Computed values

| formula | system | method | remark | mean bond length of Ta [Å] | shortest bond of Ta [Å] | effective coordination number of Ta | largest displacement of Ta from its ideal site [Å] | largest displacement of O from its ideal site [Å] |
|---|---|---|---|---|---|---|---|---|
| perovskite BaTiO3 with 1 Na for Ba and 1 Ta for Ti in 8 formula units | one quasi-random cell, stress-free, space group Cm | r2SCAN+rVV10 | not checked against measurements | 1.991 | 1.945 | 6 | 0.08 | 0.05 |